{"formula": "GaZnPtBa", "sg": "R3m", "case": "neutral Ba-site vacancy, 32-atom cell, from the pure elements", "xc": "DFT (PBEsol)", "formation energy [eV]": 2.3}